Simulation summary

Task: estimate the r2SCAN+rVV10 result for triclinic C13H14N6O2 (P-1).
Answer: first-neighbor distance r(H–N) 1.03 angstrom, first-neighbor distance r(C–H) 1.08 angstrom, first-neighbor distance r(C–O) 1.22 angstrom, shortest N–N distance 1.29 angstrom, first-neighbor distance r(C–N) 1.32 angstrom and shortest C–C distance 1.37 angstrom

Q: What does r2SCAN+rVV10 give for V2Se3 (C2/m)?
A: The 46 component of the elastic stiffness tensor in Voigt notation is 2.2 GPa.

Task: estimate the r2SCAN result for tetragonal ZrNi15Ge4 (P4/mmm).
Answer: DOS at the Fermi level 0.49 per eV per atom

Q: What does r2SCAN+rVV10 give for tetragonal Tl4HgCl6 (P4/mnc)?
A: The average Bader charge of Tl is 0.74 e, the average Bader charge of Hg is 0.87 e and the average Bader charge of Cl is -0.64 e.

Q: What does r2SCAN shifted to the HSE06 gap give for Sm(CN2)Cl (P21/m)?
A: The refractive index at 589 nm at 19° to the c axis is 1.97, the index of refraction for b-polarized light (589 nm) is 1.98 and the real part of the refractive index at 589 nm with the electric field 10° off the a axis is 2.46.

Task: estimate the r2SCAN result for orthorhombic Mn5Pt6Cu (Immm).
Answer: N(E_F) including spin-orbit coupling 0.19 per eV per atom and cohesive energy including spin-orbit coupling 4.90 eV/atom

Q: What does r2SCAN+rVV10 give for cubic antiperovskite Ba3SnO?
A: The 11 component of the elastic stiffness tensor in Voigt notation is 80.4 GPa, the 12 component of the elastic stiffness tensor in Voigt notation is 23.6 GPa and the 44 component of the elastic stiffness tensor in Voigt notation is 29.6 GPa.

Task: estimate the r2SCAN+rVV10 result for monoclinic C13H20O4 (C2).
Answer: electron density-of-states effective mass 14 m_e, CB effective density of states at 300 K 1.3e+21 cm⁻³, energy of the next conduction band above the lowest one 0.04 eV, effective hole mass 7.2 m_e, hole DOS mass m_dh 6.5 m_e and VB effective density of states at 300 K 4.2e+20 cm⁻³

Task: estimate the r2SCAN result for orthorhombic Y3CuZn (Cmcm).
Answer: magnetic moment per atom 0.00 Bohr magnetons per atom

Task: estimate the r2SCAN result for orthorhombic BaSrAu4 (Immm).
Answer: volume-normalized absorption cross section of a small nanosphere in water (400–700 nm) 22 μm²/μm³ and volume-normalized absorption cross section of a small nanosphere in water (700–1350 nm) 13 μm²/μm³

Task: estimate the r2SCAN result for monoclinic Pd2Cu6Ge (C2/m).
Answer: bare conduction-electron plasma energy E_p 5.57 eV, lowest principal unscreened plasma frequency 4.97 eV, quasi-static Q_LSPR (−ε_1/ε_2) at 633 nm 0.60, solar energy absorption of an opaque layer 32 %, daylight transmittance of a 10 nm film 27 % and hyperbolic bandwidth 0.00 eV

Q: What does r2SCAN give for tetragonal InGe2NbO8 (I-4m2)?
A: The indium 5s occupation number per atom is 0.5, the occupied In 5s band center relative to the valence band maximum is -4.90 eV, the indium 5p occupation number per atom is 0.7, the occupied In 5p band center relative to the valence band maximum is -3.28 eV, the germanium 4s occupation number per atom is 0.5 and the occupied Ge 4s band center relative to the valence band maximum is -6.87 eV.

Q: What does r2SCAN give for orthorhombic SrPbGeO4 (P2_12_12_1)?
A: The effective mass of electrons is 1.40 m_e.

Q: What does r2SCAN give for the 99Ru Mössbauer parameters of tetragonal ZrRu2Zn (P4/mmm)?
A: The δ(Ru) relative to metallic Ru is -0.31 mm/s, the eQV_zz(Ru) is -0.55 mm/s, the V_zz at the Ru nucleus is -7.08 ×10²¹ V/m² and the asymmetry parameter of the electric field gradient at Ru is 0.30.

Q: What does r2SCAN give for monoclinic La3Pt4Zn7 (C2/m)?
A: The ΔE_f is -0.78 eV/atom.

Q: What does r2SCAN give for orthorhombic Ce3RhPt2InPb2 (Amm2)?
A: The Pb-6s N(E_F) per eV per Pb atom is 0.015 and the Pb-6p N(E_F) per eV per Pb atom is 0.38.

Q: What does r2SCAN give for orthorhombic NdGdS3 (Cmcm)?
A: The effective mass of electrons is 0.53 m_e.

Q: What does r2SCAN give for cubic Ba2ZrNbO6 (Fm-3m)?
A: The 11 component of the elastic stiffness tensor in Voigt notation is 333 GPa, the 12 component of the elastic stiffness tensor in Voigt notation is 93.9 GPa and the 44 component of the elastic stiffness tensor in Voigt notation is 82.5 GPa.

Task: estimate the r2SCAN result for monoclinic La3In3Ga (C2/m).
Answer: first-neighbor distance r(In–Ga) 2.79 angstrom, shortest In–In distance 2.94 angstrom, first-neighbor distance r(La–Ga) 3.34 angstrom and first-neighbor distance r(La–In) 3.34 angstrom

Task: estimate the r2SCAN result for MgNbRhZn (F-43m).
Answer: ε_2^inter(0.5 eV) 12, ε_2^inter(0.75 eV) 26, ε_2^inter(1 eV) 27, ε_2^inter(1.25 eV) 32, ε_2^inter(1.5 eV) 75 and ε_2^inter(2 eV) 35

Task: estimate the r2SCAN result for WMoB (Fmmm).
Answer: worst-axis ρ_0λ 9.24 ×10⁻¹⁶ Ω m²

Q: What does r2SCAN+rVV10 give for Rb2PbO2 (P-1)?
A: The 45 component of the elastic stiffness tensor in Voigt notation is -1.2 GPa, the 46 component of the elastic stiffness tensor in Voigt notation is 0.5 GPa and the 56 component of the elastic stiffness tensor in Voigt notation is 1.1 GPa.

Q: What does r2SCAN+SOC give for orthorhombic KCuThS3 (Cmcm)?
A: The valence-band spin splitting is 0.00 meV, the valence-band spin-splitting constant is 0.00 eV Å, the SOC-induced conduction-band spin splitting is 0.00 meV and the k-linear conduction-band spin-splitting coefficient is 0.00 eV Å.

Q: What does r2SCAN give for monoclinic HgBeS2 (Cm)?
A: The effective mass of electrons is 0.24 m_e.